a single Ru adatom on Co(0001) with Ge in a quarter of its top layer by RPBE (remark: functionals disagree on its spin; the added element's arrangement is assumed) -> distance to the nearest Co atom (at its lowest site) 2.39 Å, height above the clean surface's outermost atom (at its lowest site) 1.57 Å, Bader charge (at its lowest site) -0.05 e, magnitude of its Hirshfeld spin moment (at its lowest site) 2.30 μB